At the derived from HSE06, and from the study of doping limits (r2SCAN, against HSE06's band edges) level, ZnSnSbP (Cc) shows a separation of the n-type and p-type Fermi-level pinning energies of 1.01 eV.

At the DFT (r2SCAN) level, Nd₃CuGe₃ (C2/m) shows a volume of 23.0 Å³ per atom.

According to RPBE, an Ir₃Te₈(10-11) slab (R-3) has a RPBE-calculated hydrogen adsorption energy ΔE_H* of -0.619 eV, a ΔE_CO* (RPBE) of -1.46 eV and a ΔE_H* − ΔE_CO* from RPBE of 0.84 eV.

At the r2SCAN+rVV10 level, Sc₄SiS₂ (R-3m) shows a theoretical band gap Eg of 0.00 eV.

According to DFT (r2SCAN), PdIn₂ (Fm-3m) has a crystallographic density Dx of 8.53 g cm⁻³, an energy relative to competing phases of 9 meV atom⁻¹, a cohesive energy of 3.44 eV per atom and a D(EF) of 0.37 per eV per atom.

According to DFT (r2SCAN), FeRh₄Ge₂ (R-3m) has a ΔHf of -0.46 eV per atom.

At the DFT (r2SCAN) level, Ga₂AlTe₃ (C2/m) shows a volume of 32.6 Å³ per atom.

According to r2SCAN+rVV10, an Ag₂CdGeTeSe₃(011) slab (P1) (remark: perhaps lowered by a distortion) has a surface energy γ of 0.43 J/m².

According to DFT (r2SCAN), a neutral vacancy on the O sublattice in Ag₂GeO₃ (P2₁2₁2₁) (at the O-rich extreme) has a defect formation enthalpy ΔHf of 2.13 eV.

According to hybrid DFT (HSE06), Tl7AgS8O24F8 (Cm) has a volume of 17.3 Å³ per atom.

At the DFT (r2SCAN) level, Y₃AlN₂ (P6₃/mmc) shows a magnetization M of 0.00 μB per atom.

According to hybrid DFT (HSE06), wittichenite BiCu₃S₃ has a theoretical band gap Eg of 1.71 eV. When BiCu3S3 (P212121) is measured, the optical gap is 1.2 eV (direct forbidden Tauc fit, optical absorption).

According to the RPA on parting layers (on PBEsol's orbitals, with r2SCAN+D4's spacing and relaxation), leiteite ZnAs₂O₄ has a RPA interlayer binding energy of 14.7 meV Å⁻².

According to DFT (r2SCAN), MnBe2Si (R3m) has a B0 of 107 GPa.

At the DFT (r2SCAN) level, the (212) surface of La2TlIn (P4/mmm) shows a surface energy γ of 0.84 J/m².

According to r2SCAN+rVV10, CaIn₂Se₄ (R-3m) has a crystallographic density Dx of 4.77 g cm⁻³, an energy relative to competing phases of 32 meV atom⁻¹ and a cohesive energy of 3.72 eV per atom.